Calculated properties

| compound | case | functional | remark | result |
|---|---|---|---|---|
| ThCr2Si2-type YIr2Si2 | monocrystalline with (101) top facet, current flow in the plane of that facet and normal to [010], zero surface specularity | r2SCAN + a Boltzmann size-effect model | not checked against measurements; its bulk resistivity comes from a calculation that missed its lab check | electrical resistivity at T = 295 K for a square cross-section interconnect line with 5 nm width 36.6 μΩ cm; electrical resistivity at T = 295 K for a square cross-section interconnect line with 10 nm width 24.7 μΩ cm; electrical resistivity at T = 295 K for a square cross-section interconnect line with 20 nm width 18.7 μΩ cm |
| NH2 adsorbed on amorphous Si2N2O with 1.7 NH2, 3.4 OH and 3.4 NH per nm² | coverage 0.85 per nm², intact | r2SCAN+rVV10 | not checked against measurements; one small patch, and a learned potential made the glass; the surface is metastable, as it has a lower form; a bond of the surface opens | binding energy to the surface (negative if bound) -1.48 eV |